compound  space group  system  theory  remark  result  experiment
trigonal CrNbTiN₃  #156  cell parameters taken from TiNbMoN₃  GGA-PBEsol  -  average nearest-neighbour interatomic distance 2.115 Å; mean bond length between the Cr site and its 6 nearest neighbours 2.092 Å  -
orthorhombic Zn₃MgO₄  #25  (001)-plane biaxial strain: -0.75%  GGA-PBE  without LO-TO splitting  highest optical phonon frequency at Γ 536 1/cm  -
rhombohedral Bi₂PdPtY₂  #160  +3.38% shear deformation between [11-20] and [1-100]  PET-OMat-S (machine-learned potential)  -  strain energy Es 3.768 meV atom⁻¹; shear stress σs 1.396 GPa  -
trigonal Sn₄Ge₉Si₃  #156  -  PET-MAD-S 1.6 (machine-learned potential)  without LO-TO splitting  highest optical phonon frequency at Γ 444 1/cm  -
orthorhombic BiIn₂Al₂As₂Sb  #25  uniaxial [010] strain of -3%  GGA-PBE  -  maximum first-shell bond length around aluminum 2.739 Å; average strain perpendicular to the loading direction 0.839 %  -
AlB3As4  Imm2  at 3 GPa  r²SCAN+D3(BJ)  doubtful: the average over energy may be far from the value at the Fermi level itself, and can even change the other way  mean density of states in a window of roughly ±0.4 eV centred on EF 0.139 states/eV per atom  -
trigonal TiHfS₄  #164  (0001)-plane biaxial strain: +1%  revTPSS  -  calculated energy band gap 0.2 eV  -
cubic BaSrTi₂O₆ (BST50)  #225  (110)-plane biaxial strain: +1.5%  rigid-ion Morse (force field)  -  V/N 13 Å³/atom  -
trigonal InSc₂N₃  #164  (0001)-plane biaxial strain: +1.2%  GGA-PBE  -  strain energy Es 4.222 meV atom⁻¹; ⟨σ∥⟩ (tension positive) 5.029 GPa  -
rhombohedral TiCe  #166  -  LDA  -  mean density of states in a window of roughly ±0.2 eV centred on EF 2.609 states/eV per atom; average band velocity magnitude at EF 2.357 10⁵ m/s  -
rhombohedral Al₂PAs  #160  (0001)-plane biaxial strain: +2%  HSE06@PBE  -  calculated smallest direct gap 2.626 eV  -
A15 Mo3Ga  Pm-3n  +1.5% uniaxial strain along [001]  rSCAN  -  calculated energy band gap 0.0 eV  unstrained Mo3Ga (A15, Pm-3n): band gap 0 eV (a metal, no gap)